DFT results

LAK on r²SCAN geometries gives an O atom (bonded to 4 In; 3.89 Å from the defect) at interstitial H (charge +1; as a hydroxyl; nearest metals In at 2.6 Å, In at 2.6 Å, In at 2.8 Å, Ga at 2.8 Å and Ga at 3.0 Å) in non-crystalline In-Ga oxide of metal composition In:Ga = 2:1 (remark: such values missed their lab check; a learned potential made the glass) a NQCC C_Q for ¹⁷O of 1.89 MHz.
ωB97M-V/SMD//B3LYP-D4 gives aqueous Si-N scission with H2F3⁻ as the etching species (Si(CH3)3-NHSiH3 cluster for SiCN) (3 additional explicit water molecules, 1 M etchant, direct pathway without adduct formation) (remark: this method missed its lab check) a G(reactant complex) − G(separated reactants) at 25 °C of 17.3 kJ mol⁻¹, a relative free energy of the TS (Si-F formation, Si-N cleavage and H transfer, separated reactants = 0, 25 °C) of 52.2 kJ mol⁻¹ and a ΔG of the product complex vs. separated reactants (25 °C) of -8.7 kJ mol⁻¹.
ωB97M-V/SMD//B3LYP-D4 gives the intermediate (IM) on the aqueous-phase pathway for Sn–O bond breaking by HF in the Sn(OH)2F-OSn(OH)3 cluster model of SnO2 (3 further explicit waters, etchant at 1 mol/L, a path on which the metal first binds the new group; at this point: with the bond whole and a new group other than water on the metal) a Wiberg index of the scissile Sn–O bond to the leaving group of 0.39.
r2SCAN meta-GGA predicts that Pt incorporated on the Al sublattice in corundum (Al2O3) (μ_tot(q = -2) = 1 μB, μ_tot(q = -3) = 0 μB) (remark: one charge is never the lowest (negative U); such energies were too low in their lab check) has a vertical transition energy for radiative electron capture, initial charge state -2 of 0.31 eV, a vertical photoionization energy for electron emission from charge state -3 of 3.43 eV, a vertical PL energy, valence band hole captured by the defect at q = -3 of 3.72 eV and a vertical photoionization energy for hole emission from charge state -2 of 6.84 eV.
optB88-vdW//rev-vdW-DF2 gives the surface reaction SiH4_ads → SiH3_ads + H_ads on Ru(0001) with 6.9 × 10¹⁴ cm⁻² of preadsorbed Cl (A = 1.02 nm²) (remark: the same calculation in rev-vdW-DF2 missed its lab check on clean surfaces' barriers) a reverse activation energy relative to the separately adsorbed products of 0.42 eV.
HSE06 hybrid DFT gives a N–Fe defect pair (N_O–Fe_Ga) in monoclinic Ga2O3 (charge +1, spin 5/2, on the Ga site with 6 O at a mean 2.00 Å and the O site with 3 Ga at a mean 1.87 Å, about Cs symmetry, nucleus: Ga with 6 O at 1.93 to 2.07 Å, 3.07 Å from the atom with the most spin, mean of 2 alike) a CQ(⁶⁹Ga) of 10.3 MHz, a η of 0.25, a local spin population from Voronoi analysis of 0.003 electrons, a local s-channel spin population (PAW-sphere projection) of 0.001 electrons, a p contribution to the site's PAW-sphere spin magnetisation of 0.001 electrons and an integrated d spin density inside the atomic PAW sphere of 0.001 electrons.
r²SCAN on HSE06 geometries predicts that an Y–N defect pair (Y_Hf–N_O) in ordered Hf0.5Zr0.5O2 (Pc) (spin-1/2 center of approximate C1 symmetry in the +3 charge state, on the O site bonded to 2 Hf and 1 Zr (mean bond length 2.11 Å), polar o-phase, Hf and Zr ordered on alternate (001) planes) has a spin population summed over all Hf atoms of 0.01 electrons, a spin population summed over all N atoms of 0.52 electrons, a spin population summed over all O atoms of 0.43 electrons, a spin population summed over all Y atoms of 0.02 electrons and a spin population summed over all Zr atoms of 0.02 electrons.
r²SCAN+rVV10//rev-vdW-DF2 gives surface decomposition of MoF2* to MoF* + F* on the Si termination of Mo5Si3(110) (remark: the same calculation in rev-vdW-DF2 missed its lab check; no saddle, as the path falls straight to the products) an Ea along the proposed path (from the adsorbed reactant) of 0.03 eV.
r²SCAN+rVV10 gives a (001)-oriented tetragonal BaTiO3 film (P4mm) sandwiched between shorted oxygen-terminated IrO2(110) electrodes (11 cation planes thick, ending in TiO2, rutile IrO2 strained to fit the film, abrupt single-domain model, polarity named as it started, at the interface that the polarization points away from) (remark: not checked against measurements; the film didn't stay uniform, so its phase and any polarization are only the starting ones) an out-of-plane separation Δz between the film's outermost cations and the electrode's terminating plane of 1.77 Å, an electrode rumpling (first atomic layer) of 0.02 Å, a net Bader charge on the half of the electrode adjacent to the interface of -0.16 e/nm², a mean Bader charge q_Bader of the film's outermost O of -1.12 e and a Δz_max of the film's O beyond its outermost cations of 0.97 Å.
r2SCAN meta-GGA predicts that an In atom (bonded to 5 O; 3.93 Å from the defect) at an O vacancy with one H 4.3 Å away (charge -1; as H on metal; the missing O was bonded to 1 In and 2 Ga; the metals nearest to the vacant site are Ga at 1.6 Å, Ga at 1.7 Å, In at 1.8 Å, Ga at 2.7 Å and Ga at 4.2 Å) in non-crystalline In-Ga oxide of metal composition In:Ga = 1:1 (remark: not checked against measurements; a learned potential made the glass; metals trap two of the electrons, and in HSE06 such forms are almost never as stable as charge +1; without the cell's charged background, about 0.2 eV higher per unit of positive charge; with the core hole its sign may differ) has an initial-state contribution to the In 1s binding energy shift from the average over In atoms in the defect-free film of 0.02 eV and an initial-state In 1s core-level shift (CLS) from the same atom's binding energy in the pristine structure of 0.02 eV.
ωB97M-V//ωB97X-D3(BJ) predicts that the gas-phase ligand exchange Nb((CH3)3CN)(N(CH3)2)3 + BCl3 → Nb((CH3)3CN)(N(CH3)2)2Cl + BCl2N(CH3)2 (remark: not checked against measurements) has a TS enthalpy at 298 K relative to separated reactants (singlet pathway, step 2 of 2) of -151.7 kJ mol⁻¹.
r²SCAN-D4/SMD//B3LYP-D4 predicts that the aqueous-phase reaction of F⁻ with SiF3-SiH2SiH3 (Si cluster model) that breaks the Si-Si bond (microsolvated by 3 extra waters, 1 mol/L etchant, associative route) (remark: this method missed its lab check) has a largest free energy barrier at 25 °C measured from the reactants or any preceding minimum of 62.3 kJ mol⁻¹ and a log10 of the Eyring rate constant per bond (s⁻¹) at 25 °C and 1 M etchant of 1.9.
PBEsol (partly with r²SCAN force constants) + T-matrix and Boltzmann transport predicts that P incorporated on the Ga sublattice in GaInO4Zn (R3m) (ordered model, q = +2, n_def = 1×10²⁰ cm⁻³, without phonon-carrier scattering) (remark: the same calculation in r2SCAN missed its lab check on dopants that give free carriers; the real, disordered material conducts heat much less well) has a mean phonon-defect scattering rate τ⁻¹ at 1 THz from the mass perturbation VM alone of 0.031 ns⁻¹ and a mean phonon-defect scattering rate τ⁻¹ at 1.5 THz from the mass perturbation VM alone of 0.17 ns⁻¹.
ωB97M-V//ωB97X-D3(BJ) predicts that gaseous Co(acac)(C2H4) (name: (acetylacetonato)(ethylene)cobalt) has a proportion of Co 3d character in the vertically ionised molecular orbital of 91 % and an rms radius of the hole orbital for vertical ionization of 1.0 Å.
ωB97M-V/C-PCM//B3LYP-D4 gives Si-Si back-bond oxidation of edge SiF2-Si on an H-saturated Si10 cluster mimicking a (100) silicon face, by H2O2 and HCl in water (3 additional explicit water molecules, 1 M preassociated etchant, stepwise oxidation) (remark: this method missed its lab check; the change with temperature is unreliable) a log10 of the pseudo-first-order Eyring rate constant per bond in s⁻¹ at 80 °C and 1 mol/L preassociated etchant of -2.0.
r2SCAN meta-GGA predicts that a near-interface Si dangling bond with three C back-bonds at nitrided SiO2 on polar-face 4H-SiC (0.7 Å into the 4H-SiC from interface 1, the Si face, (0001), of 4H-SiC against nitrided SiO2, total charge 0, reaction: Si• + H2S → Si-SH + H) (remark: one path at one site in one model; the bonds that change differ from those named; the end was held apart, and is no minimum; not checked against measurements) has an EFS − E(DB⁰) − E(H2S, gas) of 0.82 eV.
BEEF-vdW on rev-vdW-DF2 geometries predicts that an ordered monolayer of the phosphonic acid C12H11O3P (R-PO(OH)2 → RPO3H* + ½ H2, R = biphenyl-4-yl) on bare Ir(111) substrate (Γ = 3.93 molecules nm⁻², 2/cell) (remark: this kind of calculation missed its lab check; such changes were mostly too negative) has a work function shift ΔΦ on coating of -1.98 eV.
LAK on r²SCAN geometries gives a Ga atom (bonded to 4 O; 1.93 Å from the defect) at an O vacancy (charge +2; the missing O was bonded to 2 Ga and 1 Zn; nearest metals Ga at 1.9 Å, Zn at 2.1 Å, Ga at 2.6 Å, Ga at 3.2 Å and Zn at 3.3 Å) in amorphous In-Ga-Zn oxide (In:Ga:Zn = 1:3:2) (remark: such values missed their lab check; a learned potential made the glass) a C_Q (e²qQ/h) of ⁷¹Ga of 31.5 MHz.
DD-PBE0 on HSE06 geometries predicts that Cr incorporated on the Ga sublattice in zinc-blende AsGa (F-43m) (charge 0, spin 3/2, about C3v symmetry, nucleus: Ga with 4 As at 2.45 to 2.47 Å, 3.99 Å from the atom with the most spin, mean of 6 alike) (remark: the isotropic part lacks core polarization) has an isotropic hyperfine parameter a(⁶⁹Ga) of 25.0 MHz and an axial hyperfine coupling constant b of ⁶⁹Ga (with A∥ = a + 2b) of 0.12 MHz.
DD-PBE0 on HSE06 geometries predicts that N on O's site next to Si on Zr's site in monoclinic ZrO2 (P21/c) (charge 0, spin 1/2, on the O site with 4 Zr at a mean 2.21 Å, about C1 symmetry, nucleus: O with 3 Zr at 2.07 to 2.17 Å, 2.41 Å from the atom with the most spin) (remark: this charge is never the stable one) has an isotropic ¹⁷O HFCC of -44.7 MHz, a ¹⁷O anisotropic HFCC A_aniso (A∥ = A_iso + 2A_aniso) of -23.5 MHz, an electric quadrupole interaction constant eQV_zz/h of O-17 of -1.10 MHz and a local spin population from Voronoi analysis of 0.140 electrons.
r2SCAN meta-GGA predicts that an O atom (bonded to 2 In and 1 Ga; 3.62 Å from the defect) at interstitial H (charge +1; as a hydroxyl; nearest metals In at 2.7 Å, In at 2.7 Å, In at 2.8 Å, Ga at 3.1 Å and In at 3.5 Å) in amorphous In-Ga oxide (In:Ga = 3:1) (remark: not checked against measurements; a learned potential made the glass; without the cell's charged background, about 0.2 eV higher per unit of positive charge; with the core hole its sign may differ) has an initial-state contribution to the O 1s binding energy shift from the average over O atoms in the defect-free film of 0.08 eV and an initial-state O 1s core-level shift (CLS) from the same atom's binding energy in the pristine structure of 0.04 eV.
DFT (PBEsol) gives diffusion of the interstitial B along the (211) twin boundary in θ-CuAl2 (remark: not checked against measurements) a migration energy along [01-1] of 1.31 eV, a migration energy barrier for the in-plane direction perpendicular to [01-1] of 1.31 eV, a minimum migration barrier over directions, relative to the bulk value of 1.04 eV and a migration barrier in the easiest direction minus the bulk's, plus the segregation energy of 0.40 eV.
LC-ωPBE-D3(BJ)/SMD//B3LYP-D4 with no outer waters predicts that the aqueous conversion of [Sn(C2H3N3)2(H2O)3]²⁺ (roughly square pyramidal, singlet, ligand bound by 2 ring N, protonated at ring N ×2) to [Sn(C2H3N3)2(H2O)2]²⁺ (seesaw, singlet, ligand bound by 2 ring N, protonated at ring N ×2) (balanced by liquid water; ligand, in any protonation state: 1,2,4-triazole) (remark: not checked against measurements) has a ΔG°(25 °C) of -10.9 kJ mol⁻¹.
DFT (PBEsol) predicts that W diffusion along the Σ3 (110) twist grain boundary in bcc Mo (remark: the same calculation in r2SCAN missed its lab check) has a segregation energy referenced to the solute's lowest-energy site in bulk Mo (negative values favor segregation) of 0.01 eV.